Simulation summary

At the DFT (r2SCAN) level, boron at a Σ7 (321)[-111] symmetrical tilt grain boundary in face-centered cubic rhodium (interstitial, 3.7 solute atoms/nm²) shows a min. B-Rh interatomic distance, d_min of 2.16 Å, a QTAIM (Bader) atomic charge of the B solute of 0.12 e and an extra boundary-normal displacement of the grains compared with the clean boundary (positive = expansion) of 0.13 Å.